intermetallic Ti2Au2Ga in Cmmm, no. 65; DFT-r2SCAN (remark: elastically unstable); elastic constant (C11) 192 GPa; elastic constant (C12) 115 GPa; elastic constant (C13) 78.1 GPa; elastic constant (C22) 214 GPa; elastic constant (C23) 94.3 GPa; elastic constant (C33) 193 GPa
yttrium chromium sulfide (Y2CrS4) in Pca21, no. 29; DFT-r2SCAN; elastic constant (C44) 30.0 GPa; elastic constant (C55) 38.7 GPa; elastic constant (C66) 46.5 GPa
SrCaLaSbO6 in P-1; DFT-r2SCAN; elastic constant (C11) 200 GPa; elastic constant (C12) 113 GPa; elastic constant (C13) 80.1 GPa; elastic constant (C22) 228 GPa; elastic constant (C23) 77.1 GPa; elastic constant (C33) 218 GPa
scandium ruthenium iridium silicide (ScRuIrSi) in F-43m, no. 216; DFT-r2SCAN; elastic constant (C11) 426 GPa; elastic constant (C12) 133 GPa; elastic constant (C44) 102 GPa
gallium niobium oxide (GaNbO4) in C2/m, no. 12; DFT-r2SCAN; elastic constant (C11) 267 GPa; elastic constant (C12) 151 GPa; elastic constant (C13) 126 GPa; elastic constant (C22) 325 GPa; elastic constant (C23) 112 GPa; elastic constant (C33) 325 GPa
intermetallic PtCuGa in P3m1, no. 156; DFT-r2SCAN; elastic constant (C11) 251 GPa; elastic constant (C12) 122 GPa; elastic constant (C13) 61.3 GPa; elastic constant (C33) 250 GPa; elastic constant (C44) 33.2 GPa; elastic constant (C14) -37.3 GPa
europium gallium phosphide (Eu3GaP3) in Cmce, no. 64; r2SCAN+rVV10; elastic constant (C11) 111 GPa; elastic constant (C12) 32.4 GPa; elastic constant (C13) 23.5 GPa; elastic constant (C22) 104 GPa; elastic constant (C23) 35.1 GPa; elastic constant (C33) 123 GPa
Y2Ni2Sn in Immm; DFT-r2SCAN; elastic constant (C44) 22.5 GPa; elastic constant (C55) 41.7 GPa; elastic constant (C66) 58.8 GPa
CuSc2SbO6 in R3, no. 146; DFT-r2SCAN; elastic constant (C11) 262 GPa; elastic constant (C12) 155 GPa; elastic constant (C13) 84.2 GPa; elastic constant (C33) 175 GPa; elastic constant (C44) 48.0 GPa; elastic constant (C14) -3.4 GPa
manganese palladium oxide (MnPdO4) in P21/c, no. 14; r2SCAN+U; elastic constant (C44) 142 GPa; elastic constant (C55) 112 GPa; elastic constant (C66) 182 GPa; elastic constant (C15) 35.9 GPa; elastic constant (C25) -29.3 GPa; elastic constant (C35) 15.6 GPa
Y(SeO4)F in C2/m, no. 12; DFT-r2SCAN; elastic constant (C46) -0.8 GPa
Cs4GeSiS6 in Cm, no. 8; r2SCAN+rVV10; elastic constant (C44) 5.8 GPa; elastic constant (C55) 11.1 GPa; elastic constant (C66) 2.8 GPa; elastic constant (C15) 6.9 GPa; elastic constant (C25) 0.1 GPa; elastic constant (C35) -0.2 GPa
B8O in Pm, no. 6; DFT-r2SCAN; elastic constant (C44) 213 GPa; elastic constant (C55) 230 GPa; elastic constant (C66) 163 GPa; elastic constant (C15) -5.1 GPa; elastic constant (C25) -21.0 GPa; elastic constant (C35) -1.0 GPa
La2CoCu3 in Pmm2; DFT-r2SCAN; elastic constant (C11) 83.0 GPa; elastic constant (C12) 49.8 GPa; elastic constant (C13) 53.7 GPa; elastic constant (C22) 106 GPa; elastic constant (C23) 72.5 GPa; elastic constant (C33) 112 GPa
hafnium tantalum nitride (HfTaN) in C2/m, no. 12; DFT-r2SCAN; elastic constant (C11) 460 GPa; elastic constant (C12) 97.8 GPa; elastic constant (C13) 171 GPa; elastic constant (C22) 439 GPa; elastic constant (C23) 187 GPa; elastic constant (C33) 383 GPa
SrH4P2O6 in P-1; r2SCAN+rVV10; elastic constant (C24) 9.4 GPa; elastic constant (C25) -2.6 GPa; elastic constant (C26) -4.9 GPa; elastic constant (C34) 12.5 GPa; elastic constant (C35) 0.0 GPa; elastic constant (C36) 1.2 GPa
Er3O2F5 in Pnma, no. 62; DFT-r2SCAN; elastic constant (C11) 230 GPa; elastic constant (C12) 73.1 GPa; elastic constant (C13) 98.0 GPa; elastic constant (C22) 187 GPa; elastic constant (C23) 73.2 GPa; elastic constant (C33) 193 GPa
CaCl2·2H2O in Pbcn, no. 60; r2SCAN+rVV10; elastic constant (C44) 8.4 GPa; elastic constant (C55) 3.7 GPa; elastic constant (C66) 16.1 GPa
MgGeO3 in P21/m, no. 11; r2SCAN+rVV10; elastic constant (C44) 5.2 GPa; elastic constant (C55) 26.2 GPa; elastic constant (C66) 68.3 GPa; elastic constant (C15) 14.0 GPa; elastic constant (C25) 13.6 GPa; elastic constant (C35) -11.5 GPa
Mn2Ge2O7 in C2/m, no. 12; r2SCAN+U (remark: elastically unstable); elastic constant (C46) -58.5 GPa
SrCa(CO3)2 in Pmc21, no. 26; DFT-r2SCAN; elastic constant (C44) 29.8 GPa; elastic constant (C55) 32.6 GPa; elastic constant (C66) 19.2 GPa
SrIn2Te2Se2 in Cccm, no. 66; r2SCAN+rVV10; elastic constant (C44) 1.4 GPa; elastic constant (C55) 9.4 GPa; elastic constant (C66) 18.6 GPa
molybdenum cobalt phosphide (MoCoP2) in P63/mmc, no. 194; DFT-r2SCAN; elastic constant (C11) 353 GPa; elastic constant (C12) 142 GPa; elastic constant (C13) 142 GPa; elastic constant (C33) 430 GPa; elastic constant (C44) 158 GPa
intermetallic PtAu6In in Amm2, no. 38; DFT-r2SCAN; elastic constant (C11) 191 GPa; elastic constant (C12) 127 GPa; elastic constant (C13) 126 GPa; elastic constant (C22) 175 GPa; elastic constant (C23) 152 GPa; elastic constant (C33) 206 GPa
scandium chromium hafnium sulfide (Sc2CrHfS6) in R3, no. 146; DFT-r2SCAN; elastic constant (C11) 127 GPa; elastic constant (C12) 59.9 GPa; elastic constant (C13) 58.2 GPa; elastic constant (C33) 134 GPa; elastic constant (C44) 38.9 GPa; elastic constant (C14) -2.3 GPa
palladium titanium telluride (PdTiTe4) in P2/m, no. 10; r2SCAN+rVV10; elastic constant (C46) -9.4 GPa
C11H16ClN5O2 in Cc; r2SCAN+rVV10; elastic constant (C46) 2.3 GPa
hafnium titanium oxide (HfTiO4) in P1, no. 1; DFT-r2SCAN; elastic constant (C24) -9.2 GPa; elastic constant (C25) -33.5 GPa; elastic constant (C26) 3.0 GPa; elastic constant (C34) -5.0 GPa; elastic constant (C35) -8.8 GPa; elastic constant (C36) 1.0 GPa
intermetallic Sr2PdAuAl4 in Amm2, no. 38; DFT-r2SCAN; elastic constant (C11) 111 GPa; elastic constant (C12) 48.2 GPa; elastic constant (C13) 26.2 GPa; elastic constant (C22) 142 GPa; elastic constant (C23) 28.0 GPa; elastic constant (C33) 79.5 GPa
intermetallic Sc3Rh2IrSn3 in P-62m, no. 189; DFT-r2SCAN; elastic constant (C11) 211 GPa; elastic constant (C12) 120 GPa; elastic constant (C13) 110 GPa; elastic constant (C33) 128 GPa; elastic constant (C44) 58.4 GPa
barium ruthenium oxide (BaRuO5) in R-3c, no. 167; DFT-r2SCAN; elastic constant (C11) 56.0 GPa; elastic constant (C12) 24.3 GPa; elastic constant (C13) 25.7 GPa; elastic constant (C33) 59.8 GPa; elastic constant (C44) 20.0 GPa; elastic constant (C14) 0.0 GPa
Y6N5F in C2/m, no. 12; DFT-r2SCAN; elastic constant (C11) 287 GPa; elastic constant (C12) 75.7 GPa; elastic constant (C13) 81.0 GPa; elastic constant (C22) 293 GPa; elastic constant (C23) 81.5 GPa; elastic constant (C33) 290 GPa